First-principles data

crystal  space group  system  theory  result
tetragonal Hf2RuZn  #123  recoil-free γ-ray resonance absorption by ruthenium-99  r2SCAN  Ru isomer shift relative to Ru metal 0.08 mm/s; nuclear quadrupole coupling constant of ruthenium 0.13 mm/s; Vzz(Ru) 1.70 ×10²¹ V/m²; electric field gradient asymmetry η at the ruthenium nucleus 0.00
monoclinic SnTaO3  #5  -  r2SCAN  opaque-surface solar absorptance α_sol 71 %; daylight transmission at 10 nm thickness 46 %; spectral width of the hyperbolic regime 0.00 eV; average interband ε₂ between 800 and 2500 nm 6.1
monoclinic ZrPdAu4  #12  -  r2SCAN  intraband plasma frequency 3.51 eV; rms electron group velocity at EF 5.23 ×10⁵ m/s; ρ0λ product 22.5 ×10⁻¹⁶ Ω m²; smallest intraband plasma frequency 3.29 eV; largest intraband plasma frequency 3.69 eV; ρλ product along the best axis 20.7 ×10⁻¹⁶ Ω m²
ZnIrSbO6  P42nm  -  r2SCAN  average Bader volume of Zn 8.3 Å3; average Bader volume of Ir 11.3 Å3; average Bader volume of Sb 9.4 Å3; average Bader volume of O 11.7 Å3
tetragonal Ba5PbP2  #140  -  r2SCAN+rVV10  rigidity modulus 17.2 GPa; elastic modulus 42.7 GPa; Poisson ratio 0.24; ρ 5.19 g/cm3; bulk modulus 26.8 GPa; universal anisotropic index 0.32
Ca2MgPd  P4/mmm  -  r2SCAN  DOS at the Fermi level 0.69 per eV per atom
monoclinic Fe2Ni  #12  -  r2SCAN  average Bader volume of Fe 11.2 Å3; average Bader volume of Ni 12.1 Å3
trigonal KNaPaCl6  #163  -  r2SCAN+rVV10  V/N 31.0 Å³/atom
hexagonal Nb4AlC2S  #187  -  r2SCAN  intraband plasma frequency 4.50 eV; rms electron group velocity at EF 6.27 ×10⁵ m/s; ρ0λ product 15.8 ×10⁻¹⁶ Ω m²; smallest intraband plasma frequency 1.76 eV; largest intraband plasma frequency 5.37 eV; ρλ product along the best axis 11.2 ×10⁻¹⁶ Ω m²
monoclinic PdAuF4  #15  -  r2SCAN  DOS at EF with SOC 0.33 per eV per atom
monoclinic Sr2Mg2Cu  #15  -  r2SCAN  reflectivity (450 nm) 60 %; reflectivity (550 nm) 69 %; reflectivity (633 nm) 70 %; reflectivity (650 nm) 71 %
tetragonal Hf4RhCu  #123  -  r2SCAN  V/N 18.6 Å³/atom
tetragonal CuZn2F6  #136  -  r2SCAN  enthalpy of formation -2.32 eV per atom
tetragonal MgRhCu2  #119  -  r2SCAN  shortest Mg–Cu distance 2.63 angstrom; shortest Mg–Rh distance 2.63 angstrom; shortest Rh–Cu distance 2.63 angstrom
monoclinic Cs5Sb2Br12  #12  -  HSE06  computed energy gap 0.00 eV
monoclinic Ca3Ag4Si2  #12  -  r2SCAN  shortest Ag–Si distance 2.49 angstrom; shortest Ca–Ag distance 3.11 angstrom